α-Ga2O3 (R-3c) with a 2.08% Cl fraction on the O sublattice (1.3×10²¹ cm⁻³) (periodic array of neutral dopants, at the undoped r2SCAN lattice, no spin-orbit coupling) was studied in LAK on r2SCAN geometries (remark: the same calculation in HSE06 missed its lab check), where its theoretical band gap change of the undoped host at the same electron concentration in a jellium background equals -0.014 eV, its electron optical mass in the jellium-doped pure host at equal carrier density equals 0.438 m_e and its unscreened Drude plasma energy with the dopants replaced by jellium at the same free-electron density equals 2.02 eV.
Within LAK on r2SCAN geometries, BP:C (F-43m, [C] = 2.7×10²¹ cm⁻³, 6.25% of the P sublattice) (periodic array of neutral dopants, at the undoped r2SCAN lattice, no spin-orbit coupling) (remark: the same calculation in HSE06 missed its lab check) is found to have a theoretical bandgap shift of the undoped host with the same number of holes and a uniform compensating background of 0.041 eV, an optical mass of the pristine host at the same hole density with compensating jellium of 0.450 m_e and an unscreened plasma energy E_p of the host crystal with the same hole density compensated by jellium instead of dopant ions of 2.86 eV.
heavily beryllium-doped GaAlAs2 (P-4m2) with 12.5% gallium-site substitution (1.4×10²¹ cm⁻³) (ordered alloy, periodic array of neutral dopants, at the undoped r2SCAN lattice, no spin-orbit coupling) was studied in LAK on r2SCAN geometries (remark: the same calculation in HSE06 missed its lab check), where its theoretical bandgap shift of the undoped host with the same number of holes and a uniform compensating background equals 0.018 eV, its increase in the optical gap ΔE_g,opt (undoped host, equal hole density in jellium) equals 0.340 eV, its optical mass of the pristine host at the same hole density with compensating jellium equals 0.529 m_e and its unscreened plasma energy E_p of the host crystal with the same hole density compensated by jellium instead of dopant ions equals 1.89 eV.
ZnO (P63mc) with P on 1.39% of the Zn sites (5.9×10²⁰ cm⁻³) (periodic array of neutral dopants, at the undoped r2SCAN lattice, site symmetry 3m, no spin-orbit coupling) was studied in LAK on r2SCAN geometries (remark: the same calculation in HSE06 missed its lab check), where its theoretical band gap change of the undoped host at the same electron concentration in a jellium background equals -0.015 eV, its optical bandgap increase of the undoped host with as many excess electrons in a homogeneous neutralizing background equals 1.605 eV, its electron optical mass in the jellium-doped pure host at equal carrier density equals 0.519 m_e and its unscreened Drude plasma energy with the dopants replaced by jellium at the same free-electron density equals 2.16 eV.